Crystal & Space group & Theory & Remark & Formation energy [eV per atom] \\
\hline
Mg₄AuCu₃ & No. 123 & r2SCAN meta-GGA & - & -0.20 \\
NaLi₂YP₂ & No. 164 & DFT-LDA & - & -0.99 \\
BaMg₂Cu₂ & No. 139 & DFT (PBEsol) & - & -0.02 \\
CaMgPt₂Al & No. 119 & DFT (PBEsol) & - & -0.85 \\
CaMn2P2 & P-3m1 & PET-OMat-S (machine-learned potential) & - & -0.71 \\
Nb₂AlC & No. 166 & r2SCAN+SOC & - & -0.51 \\
HfTeCl2 & R3m & TPSS & - & -0.93 \\
ordered In₀.₈Al₀.₂As₀.₄Sb₀.₆ & No. 44 & SOGGA & - & -0.07 \\
Ca2HgZn3O6 & P3m1 & MACE-MPA-0 (machine-learned potential) & - & -1.74 \\
Sr₃Al₂As₄ & No. 15 & MS-B86bl & doubtful: it includes the strain energy of another functional's geometry & -1.00 \\
Hf₂Zr₂N₃ & No. 139 & HSE06 hybrid DFT & doubtful: it includes the strain energy of another functional's geometry & -1.58 \\
La₂PtRhP₂ & No. 187 & HSE06 hybrid DFT & doubtful: it includes the strain energy of another functional's geometry & -1.54 \\
ordered Ag₂GeS₂Te₀.₅Se₀.₅ & No. 8 & optB86b-vdW & doubtful: it includes the strain energy of another functional's geometry & -0.20 \\
ordered BaMgSe₁.₅S₀.₅ & No. 25 & PET-MAD-S 1.6 (machine-learned potential) & - & -1.98 \\
SrBiAsO₆ & No. 149 & RPA@r2SCAN & - & -1.74 \\
MgYScAl & No. 216 & SevenNet-0 (machine-learned potential) & - & -0.28 \\
YPtGe₃ & No. 107 & r2SCAN-L & - & -0.51 \\
ordered MgVI₁.₅Br₂.₅ & No. 8 & r2SCAN+D3(BJ)-ATM & not the ground state & -1.52 \\
ZnHfN₂ & No. 166 & r2SCAN meta-GGA & - & -1.14 \\
Ba₂Cu₂In & No. 71 & HSE06 hybrid DFT & doubtful: this method may have relaxed the cell to another structure than the given one & -0.19 \\
ordered W₀.₅Mo₀.₅Pd₂ & No. 123 & PET-OMAD-S (machine-learned potential) & - & -0.09 \\
TaGa₂Al & No. 139 & PET-OMat-S (machine-learned potential) & - & -0.19 \\
ordered Cd₀.₂₅Mg₀.₂₅Zn₀.₅Te & No. 82 & DFT-LDA & doubtful: it includes the strain energy of another functional's geometry & -0.47 \\
HgSb₂S₄ & No. 12 & rVV10 & - & -0.35 \\